crystal  symmetry  case  theory  remark  result
NH<sub>2</sub>* → NH* + H* on Mo(110) precovered with 7.1 × 10¹⁴ NH cm⁻²  -  1.12 nm² cell  harmonic transition-state theory on r²SCAN+rVV10//rev-vdW-DF2  the same calculation in rev-vdW-DF2 missed its lab check on clean surfaces' barriers; the layer rearranges into a higher form than its reference, and a lower one may exist; the layer has a lower arrangement that the search missed; the barrier may be too high, as the path starts above the reactants' lowest state; the layer rearranges into a lower form than its reference; the search may have missed a lower arrangement of the layer  log10 of the reverse rate coefficient in s⁻¹ per surface site at 300 °C, for unit coverages of the reacting species 1.7
N<sub>5</sub>Ta<sub>4</sub>  I4/m  Si<sub>i</sub> defect  r²SCAN  -  Si Bader charge 3.09 e; Si site moment, m(Si) 0.0 Bohr magnetons; relaxation volume 3.6 Å3; shortest silicon-nitrogen distance 1.92 Å
α-Al<sub>2</sub>O<sub>3</sub> (0001) (hydroxylated, bridging OH: 15.3 nm⁻²)  -  Cl atom (in Cl3Si; bonded to Si; accepting an H bond from O; one of 3 alike) of the adsorbed product of the step O-H* + SiCl4 → O-SiCl3* + HCl, coverage 0.73 per nm²  r²SCAN ΔSCF on r²SCAN+rVV10 geometries  its lab check passed, but had no case like this; the product may have lower forms  Cl 2p3/2 XPS binding energy referred to the vacuum level of the surface before adsorption and calibrated to a single measured peak 204.63 eV
hexagonal Si<sub>2</sub>Ta  -  (11-20) top surface, current along [0001], single crystal with fully diffuse surfaces  r²SCAN + a Boltzmann size-effect model  not checked against measurements; its bulk resistivity comes from a calculation that missed its lab check  295 K resistivity of a 5 nm-thick film 30.7 uOhm cm; 295 K resistivity of a 10 nm-thick film 25.4 uOhm cm; 295 K resistivity of a 20 nm-thick film 22.9 uOhm cm
the reaction CC(C)O* → CCO* + C* on Ru(10-15)  -  -  optB88-vdW//rev-vdW-DF2  the same calculation in rev-vdW-DF2 missed its lab check  intrinsic activation energy of the surface step, from the adsorbed reactant 0.80 eV
W  Im-3m  chlorine diffusing interstitially  r²SCAN+rVV10 on rescaled r²SCAN geometries  not checked against measurements  migration barrier for 3D diffusion without ZPE correction 0.18 eV; migration energy E<sub>m</sub> for three-dimensional diffusion including r2SCAN ZPE 0.16 eV
Ti  P6<sub>3</sub>/mmc  1/3[-12-10](10-10) slip, under 2% compressive biaxial strain in the plane  RPBE on r²SCAN geometries  not checked against measurements; the true top may lie between two points  γ<sub>us</sub> (normal relaxation only) 185 mJ/m²
gaseous EtPO3H2  -  name: ethylphosphonic acid  B2GP-PLYP-D3(BJ)//ωB97X-D3(BJ)  -  IP_vert 10.94 eV